First-principles data

formula; symmetry; system; theory; remark; result
GeO₆Si₂; C222; external pressure of 5 GPa; rigid-ion Morse (force field); -; volume 14.4 Å³/atom
ordered Ge₀.₅Si₀.₅O₂; Cc; +2% (100) biaxial strain; revTPSS; -; mean electron effective mass 0.56 m_e
GaIn₂P₃; I-4m2; -3% (110) biaxial strain; PET-MAD-S 1.6 (machine-learned potential); -; lowest optical phonon at the zone centre (negative if imaginary) 64.88 cm⁻¹
Al₅Ir; R-3c; -; RPBE; -; density of states within about 0.4 eV of the Fermi level 0.423 states/eV per atom
W2SSe3; P3m1; -; PBEsol; doubtful: it includes the strain energy of another functional's geometry; formation energy -0.68 eV/atom
Fe₂Ni₂Pd₃Rh; Pmmm; -; LDA; -; computed band gap 0.00 eV
RbFeCl3; P63/mmc; +2% biaxial strain in the (0001) plane, other dimensions held; LDA; -; net magnetic moment 0.80 μB/atom
GeSSe; -; free-standing 2D crystal, at the lattice parameters of SnSSe; PBEsol; doubtful; electron affinity 5.86 eV
Si₄W₃Zr; Pmm2; +4.5% [001]/[010] shear strain; PBE; -; density of states within about 0.2 eV of the Fermi level 0.422 states/eV per atom
ordered GaSe₀.₇₅S₀.₂₅; P3m1; -; PBE+D3(BJ); -; computed band gap 0.91 eV
BiGeInTe₄; -; free-standing 2D crystal, +2.4% uniaxial strain along the shortest lattice vector, other dimensions fixed; PBE; doubtful; electron affinity 5.20 eV
InAl4As4Sb; Imm2; +2.4% uniaxial strain along [100]; LDA; -; "lattice constant a 4.214 Å; lattice constant b 4.114 Å; lattice constant c 28.70 Å; density 4.300 g/cm³; mean distance to the nearest neighbour 2.498 Å; shortest distance from Al to its first shell of neighbours 2.458 Å"
Al₂BaHfO₆; I-42m; -; HSE06@PBE; -; computed smallest direct gap 5.145 eV
S₂Se₂SnTi; P3m1; at the lattice parameters of HfSnS₂Se₂; PBE+D3(BJ); -; computed band gap 0.30 eV
Nb₂O₆SnSr; P4/mmm; -; r2SCAN; -; computed band gap 0.00 eV
AsMnPV; P3m1; -; PBEsol; -; volume 13.4 Å³/atom